DFT results

DFT-r2SCAN predicts that a substitutional Te impurity at the P site in tetragonal AgIn3P2Se2 (space group P-4m2) (1 in 8) has a substitution energy of 0.85 eV.

SCAN+rVV10 gives a substitutional Cd impurity at the Bi site in trigonal BiSb5Te9 (space group P3m1) (1 in 4) (remark: doubtful: it includes the strain energy of another functional's geometry) a substitution energy of -0.04 eV.

DFT-HSE06 predicts that Au substituting for Nb in Nb2C (space group P-3m1) (1 in 18) has a substitution energy of 2.90 eV.

DFT-PBEsol gives Sn substituting for Ti in Ti2AlC MAX phase (space group P63/mmc) (1 in 16) a substitution energy of 3.44 eV.

DFT-r2SCAN predicts that a substitutional H impurity at the F site (site 1 of 2) in tetragonal Cd4OF6 (space group P4_2/nmc) (1 in 24) has a substitution energy of 4.20 eV.

MACE-MPA-0 (machine-learned potential) predicts that a substitutional Cu impurity at the Cr site in cubic HfWCr4 (space group F-43m) (1 in 16) has a substitution energy of 0.58 eV.

r2SCAN+SOC predicts that a substitutional Li impurity at the Nb site in Cr3Si-type Nb3Si (1 in 24) has a substitution energy of 0.92 eV.

MS1 gives a substitutional Cs impurity at the Rb site in tetragonal RbLiTe (space group P4/nmm) (1 in 16) (remark: doubtful: it includes the strain energy of another functional's geometry) a substitution energy of 0.03 eV.

DFT-r2SCAN gives Si substituting for Al (next to 3 P and 1 Sb) in Al5PAsSb3 (space group R3m) (1 in 20) a substitution energy of 2.03 eV.

rMS-RPBEl predicts that a substitutional Sr impurity at the Ba site in tetragonal Ba2IrGaN (space group P4/mmm) (1 in 12) (remark: doubtful: it includes the strain energy of another functional's geometry) has a substitution energy of 0.05 eV.

DFT-r2SCAN predicts that Hg substituting for In in InGaAlN3 (space group Cc) (1 in 6) has a substitution energy of 3.80 eV.

DFT-HSE06 predicts that a substitutional Pd impurity at the Au site in rhombohedral Ba2MgAu6Si (space group R-3m) (1 in 18) has a substitution energy of -0.50 eV.